DFT results

La2CoRuGe2 [P-4m2] by DFT (r2SCAN) => plasma frequency ωp 2.28 eV, RMS Fermi velocity 2.91 ×10⁵ m/s, ρ0λ product 31.4 ×10⁻¹⁶ Ω m², smallest intraband plasma frequency 2.11 eV, maximum plasma frequency 2.60 eV, best-axis ρλ 27.0 ×10⁻¹⁶ Ω m²